Calculated properties

## second intermediate in the aqueous cleavage of the Si-Si bond of Si(OH)3-SiH3 (a cluster model of silicon) by water, 3 further explicit waters, in pure water, associative path; at this point: with the bond broken and a new group on the center
B3LYP-D4/C-PCM results
Si-Si distance (bond to the leaving group): 4.217 Å

## third transition state in the aqueous cleavage of the Si-Si bond of SiH2(OH)-SiH3 (a cluster model of silicon) by HF2⁻, 3 further explicit waters, etchant at 1 mol/L, associative path; at this point: H transfer
B3LYP-D4/C-PCM results
Si-Si distance (bond to the leaving group): 4.050 Å
magnitude of the imaginary frequency: 202 cm-1